## free-standing Hf$_{0.5}$Zr$_{0.5}$O$_{2}$ slab (parent phase: monoclinic P21/c, orientation: (-111), cation layers: 6), Hf and Zr in alternate planes, bare, doped with 1 La for Hf and 1 interstitial H per 44 Å² cell, dopants in the outermost cation layer
r²SCAN+rVV10 results
remark: this method missed its lab check
segregation energy from the film's middle (negative if favorable): -2.646 eV per La

## Zn-doped Σ13 (320)[001] symmetric tilt GB in fcc Cu, occupying Cu lattice sites, 4.34 solutes per nm²
r2SCAN results
shortest Zn-Cu distance: 2.67 Å
Bader charge of the Zn solute: 0.29 e
expansion normal to the boundary, relative to the clean one: 0.07 Å

## K$_{2}$SnBi [Pbcm], crystal structure from r2SCAN, cell edges c, a, b in order of increasing length
LAK + Boltzmann transport with a constant mean free path results
remark: not checked against measurements; without dispersion, so weakly bound layers or chains may lie too far apart
transverse orbital magnetoresistance Δρ/ρ (averaged over three axes, with field times mean free path at 100 T nm): 3.3 %
transverse orbital magnetoresistance Δρ/ρ (averaged over three axes, with field times mean free path at 1000 T nm): 80 %
longitudinal orbital magnetoresistance Δρ/ρ (averaged over three axes, with field times mean free path at 100 T nm): 0.86 %
longitudinal orbital magnetoresistance Δρ/ρ (averaged over three axes, with field times mean free path at 1000 T nm): 6.1 %

## monoclinic HfO2 [P21/c], Re on Hf's site, net spin 1 μB at charge -2 and 0 μB at charge -3, in a metastable form at charge -2
r2SCAN results
remark: one charge is never the lowest (negative U); the host also self-traps holes; such energies were too low in their lab check
vertical emission energy if radiative (hole capture at charge -3): 3.22 eV

## Ta at the interface of a Σ7 (0001) twist bicrystal of hcp Ru, occupying Ru lattice sites, 0.75 solutes per nm²
PBEsol + Landauer transport results
remark: the same calculation in r2SCAN missed its lab check on pure metals' clean boundaries; may not be converged
specific resistance added to the clean boundary's: 0.010 fΩ m²
specific resistance: 0.635 fΩ m²
mean electron reflection probability: 51.6 %
Landauer conductance per area: 0.8119 ×10¹⁵ S/m²

## the aqueous conversion of [Fe(C4H5NO4)(H2O)3]⁺ (octahedral, sextet, ligand bound by 1 amine N and 2 carboxyl O) to [Fe(C4H5NO4)(H2O)4]⁺ (capped trigonal prismatic, sextet, ligand bound by 1 amine N and 2 carboxyl O), balanced by liquid water; ligand, in any protonation state: iminodiacetate
ωB97M-V/SMD//B3LYP-D4 with no outer waters results
remark: not checked against measurements
standard Gibbs energy change at 25 °C: 23.3 kJ/mol

## P21/c monoclinic phase of ZrO$_{2}$ with Ba dopants at 3.12% of cation sites and charge-neutralizing O vacancies at 1.56% of sites, 0 GPa, Zr$_{31}$BaO$_{63}$ quasirandom supercell, single configuration
LDA results
remark: not checked against measurements
mean optical permittivity: 5.28

## hydrogen-passivated Si(100)-2×1 surface with a single H on every dimer atom, Co atom (in C3CoNO4; bonded to 3 C and N) of reacted Co(CO)3(NO) (inserted into a surface Si-Si bond), surface coverage 0.85 nm⁻²
r²SCAN ΔSCF on r²SCAN+rVV10 geometries results
remark: not checked against measurements; other products may be lower; less sure for a transition metal in a compound
initial-state part of the Co 2p3/2 shift (relative to Co bonded to N and 3 C in gaseous Co(CO)3(NO)): -0.50 eV

## amorphous 1:2:1 indium-gallium-zinc oxide, H atom (neighbours Zn at 1.68 Å (which has 4 O), In at 1.82 Å (5 O); nearest O at 2.45 and 2.65 Å) at an O vacancy holding one H (charge 0; as H on metal; the missing O was bonded to 1 In, 1 Ga and 1 Zn; nearest metals In at 2.0 Å, Zn at 2.1 Å, Ga at 2.5 Å, Ga at 3.2 Å and Zn at 3.5 Å)
LAK on r²SCAN geometries results
remark: a learned potential made the glass; this form is never the stable one in HSE06
net s spin on the atom (in its PAW sphere): 0.002 electrons

## Ni at the Σ11 (113)[1-10] symmetric tilt grain boundary in fcc Rh, occupying Rh lattice sites, 8.35 solutes per nm²
LDA + Landauer transport results
remark: the same calculation in r2SCAN missed its lab check on pure metals' clean boundaries; what a magnetic solute adds depends strongly on the functional; the functionals differ on the solute's moment; may not be converged; its magnetic state is unsure
specific resistance of one spin channel alone (spin up): 0.559 fΩ m²
specific resistance of one spin channel alone (spin down): 0.559 fΩ m²

## hydroxylated anatase-phase TiO$_{2}$ (001), terminal OH site density 4.7 per nm², reaction O-H* + (O)2TiCl2* → (O)3TiCl* + HCl (later ligand exchange; following O-H* + TiCl4 → O-TiCl3* + HCl and then O-H* + O-TiCl3* → (O)2TiCl2* + HCl; the grafted Ti is bonded to two O of the surface), surface supercell of 1.28 nm²
r²SCAN+rVV10 results
remark: may be largely strain
zero-point correction to the reaction energy (to the separated products): -0.12 eV

## non-crystalline Ga-Zn oxide of metal composition Ga:Zn = 1:1, Zn atom (bonded to 4 O at 1.87 to 2.10 Å), quenched sample no. 2, free of defects
r²SCAN with semicore states results
remark: such values missed their lab check; a learned potential made the glass
quadrupole coupling C_Q of ⁶⁷Zn: -32.5 MHz

## AlMe3 adsorbed on β-Si3N4(0001) with 6.0 NH2 and 6.0 NH per nm², molecular adsorption, coverage 0.67 nm⁻²
rev-vdW-DF2//r²SCAN+rVV10 results
remark: not checked against measurements; counts from the monomer, though the vapour can be largely dimers
adsorption energy (negative if bound): -1.29 eV

## dried a-SiO$_{2}$ with strained, exposed Si atoms and 1.4 free OH groups per nm², Ga atom (in C4H10Ga; bonded to 2 C, and to O of the surface) of reacted GaEt3 (split into C4H10Ga (on O) and C2H5 (on Si)), surface coverage 0.69 nm⁻²
r²SCAN ΔSCF on r²SCAN+rVV10 geometries results
remark: its lab check passed, but had no case like this; one small patch, and a learned potential made the glass; the surface is metastable, as it has a lower form; its calibration, in a metal, may not carry over; other products may be lower
core-level Ga 2p3/2 binding energy (from the vacuum level of the adsorbate-free surface, calibrated to one measured line): 1123.26 eV

## low-density a-InGaZnO$_{4}$ (ρ = 5.53 g/cm³), O atom (bonded to 1 In and 2 Ga at 1.83 to 2.22 Å), quenched sample no. 4, free of defects
r²SCAN with semicore states results
remark: such values missed their lab check; a learned potential made the glass
quadrupole coupling C_Q of ¹⁷O: 5.56 MHz

## clean (110) surface of RuAl, N atom (in C6H18N3Sn; bonded to 2 C and Sn, and to Al of the surface) of reacted Sn(NMe2)4 (split into C6H18N3Sn (on Al and Ru) and C2H6N (on Al and Ru)), surface coverage 1.00 nm⁻²
r²SCAN+rVV10 results
remark: other products may be lower
bond length N-C: 1.47 Å
bond length N-Sn: 2.29 Å
bond length N-Al (to the surface): 2.05 Å
height above the adsorbate-free surface's top heavy atom: 2.3 Å

## (111) surface of silver carrying 0.9 Cl per nm² on the terrace, etch step *AgCl + *Cl → AgCl2(g) (the Ag is an adatom, and takes Cl from the terrace), cell area 1.15 nm²
rev-vdW-DF2//r²SCAN+rVV10 results
remark: not checked against measurements; the saddle may be that of another motion
activation barrier: 0.07 eV
reverse barrier (from the adsorbed products): 0.05 eV

## an isolated pair of neutral Mg and Y atoms, lowest electronic state found, head-on collision, by centre-of-mass energy
scalar-relativistic CCSD(T) results
remark: not checked against measurements
distance of closest approach (at 30 eV): 1.339 Å
distance of closest approach (at 100 eV): 0.996 Å
distance of closest approach (at 300 eV): 0.718 Å
distance of closest approach (at 1000 eV): 0.4958 Å
distance of closest approach (at 3000 eV): 0.3231 Å

## isolated W atom on suspended defect-free single-layer 2H-WSe$_{2}$, strained 4% biaxially in tension, adsorbed state, relaxed
r²SCAN+rVV10 results
remark: this method missed its lab check
distance from the sheet's mid-plane: 3.06 Å

## reaction CoCl$_{2}$* + H* → CoCl* + HCl* on the Al/Co-terminated CoAl(110) surface
rev-vdW-DF2 results
remark: this method missed its lab check; the program warned about an electronic state
activation barrier from the separately adsorbed reactants: 2.14 eV

## clean, flat (100) facet of FeB-structured TiSi with Ti termination, terminated with the top layer 0.86 Å above the next ((Si)) layer, (1×1) surface cell
r²SCAN + Boltzmann transport results
remark: this method missed its lab check on pure metals
diffuseness 1 - p of electron scattering (share of drift momentum lost, 0 if specular): 0.264
added resistivity times thickness per surface of a thick film (averaged over current directions): 14.94 μΩ cm nm
added resistivity times thickness per surface of a thick film (current along [010]): 16.63 μΩ cm nm
added resistivity times thickness per surface of a thick film (current along [001]): 13.33 μΩ cm nm
diffuseness 1 - p of electron scattering (share of drift momentum lost, 0 if specular) (before relaxation): 0.236
added resistivity times thickness per surface of a thick film (if it were fully diffuse): 56.52 μΩ cm nm

## YAl$_{3}$N$_{4}$ [Cm], copper dopant on an aluminum site, atomically ordered alloy, substitution at the 2a Wyckoff site, 4 neighbouring N atoms, average site–N distance 1.96 Å
r²SCAN with HSE06 band edges results
remark: less sure for a partly filled d or f shell; a charge may not be stable; an unsure finite-size correction; the carriers may be the host's own; the host's gap may be too narrow; this method missed its lab check
transition level above valence band (+4/+3): 0.25 eV
transition level below conduction band (+4/+3): 3.46 eV

## amorphous 1:1:2 indium-gallium-zinc oxide, In atom (bonded to 5 O; 2.64 Å from the defect) at interstitial H (charge -1; as a hydroxyl; nearest metals In at 2.5 Å, In at 2.6 Å, In at 2.8 Å, Zn at 2.8 Å and Ga at 3.0 Å)
LAK on r²SCAN geometries results
remark: such values missed their lab check, which had only other elements; a learned potential made the glass; metals trap two of the electrons, and in HSE06 such forms are almost never as stable as charge +1; includes a lasting rearrangement of the glass
quadrupole coupling C_Q of ¹¹⁵In: -124 MHz

## amorphous Al$_{2}$O$_{3}$ surface at a coverage of 7.2 OH per nm², C atom (bonded to 3 H and C) of intact adsorbed SiMe3(OEt), surface coverage 0.90 nm⁻²
r²SCAN ΔSCF on r²SCAN+rVV10 geometries results
remark: not checked against measurements; one small patch, and a learned potential made the glass; the surface is metastable, as it has a lower form
core-level C 1s binding-energy shift (relative to C bonded to 3 H and C in gaseous SiMe3(OEt)): -0.01 eV
initial-state part of the C 1s shift (relative to C bonded to 3 H and C in gaseous SiMe3(OEt)): 0.96 eV
final-state (screening) part of the C 1s shift (relative to C bonded to 3 H and C in gaseous SiMe3(OEt)): -0.97 eV